At the DFT-PBEsol level, SnPbMgSe₃ (P3m1, No. 156) shows a volume of 25 Å³/atom.

According to DFT-PBEsol, LiBaSrO6I (R3) (remark: doubtful) has a hole mass (harmonic mean over directions) of 1.469 m_e.

At the GFN1-xTB (tight binding) level, TiSi₅C₆ (P3m1, No. 156) shows a mean electron mass of 1.42 m_e.

At the vdW-DF level, MgCa₂NSb (P4/mmm, No. 123) shows an energy of formation of -1.1 eV/atom.

According to HISS, Ti4RuPd (P4/mmm) (-3% biaxial strain in the (001) plane) has an energy relative to the unstrained cell of 22.13 meV/atom and a mean in-plane stress, positive in tension of -6.541 GPa.

At the DFT-r2SCAN level, Sc4Se3STe2 (C2) shows a calculated smallest direct gap of 1.372 eV.

At the MACE-MPA-0 (machine-learned potential) level, BiTaK₂O₆ (Fm3̄m, No. 225) shows an energy of formation of -2.0 eV/atom.

According to DFT-PBEsol, LaPtGe3 (I4mm) has a density of states within about 0.2 eV of the Fermi level of 0.277 states/eV per atom.

According to optB88-vdW, AuB₄ (R3̄m, No. 166) has a calculated band gap of 0.0 eV.

At the DFT-PBEsol level, KAlS2 (P-4m2) (remark: doubtful) shows a hole mass (harmonic mean over directions) of 1.490 m_e.

At the DFT-PBEsol level, Al4N2PAs (I-42m) shows a lowest optical phonon at the zone centre (negative if imaginary) of 162.3 cm⁻¹.

At the vdW-DF3-opt1 level, AlGa₂N₃ (P3m1, No. 156) (ε_[0001] = +2%, uniaxial) shows a volume of 11 Å³/atom.

According to DFT-HSE06, Bi₂PtCa (P6̄m2, No. 187) (remark: doubtful: the cell and its end members may not have kept one structure) has an energy of mixing from CaBi and PtBi in the P63/mmc structure of 177.6 meV/atom.

At the r2SCAN+rVV10 level, Mo₂WSSe₅ (Cm, No. 8) shows a calculated band gap of 1.0 eV.

According to DFT-r2SCAN, Nb₂TaC₃ (P6̄m2, No. 187) has a volume of 12 Å³/atom.

At the HISS level, CuZr₂H₂ (I4/mmm, No. 139) (remark: doubtful: it relaxed to a cell whose proportions differ from the given one's by over 8%) shows a calculated band gap of 0.0 eV.